{"formula": "RuO4(ads) on CO-precovered Ru(0001) with a CO areal density of 5.9 × 10^14 cm⁻²", "case": "periodic surface cell of 1.02 square nanometres", "xc": "optB88-vdW//rev-vdW-DF2", "remark": "the same calculation in rev-vdW-DF2 missed its lab check on clean surfaces; an adsorbed state may be short-lived; it may split as it lands; a ligand has nearly left the adsorbed molecule", "coverage-induced change in adsorption energy from the clean surface (positive if weaker) [eV]": 0.73}
{"formula": "MoOCl4(ads) on CH3-precovered Mo(321) with a CH3 areal density of 7.2 × 10^14 cm⁻²", "case": "periodic surface cell of 1.11 square nanometres", "xc": "optB88-vdW//rev-vdW-DF2", "remark": "the same calculation in rev-vdW-DF2 missed its lab check on clean surfaces; the layer rearranges into a higher form than its reference, and a lower one may exist; it may split as it lands; the search may have missed a lower arrangement of the layer", "coverage-induced change in adsorption energy from the clean surface (positive if weaker) [eV]": 3.76}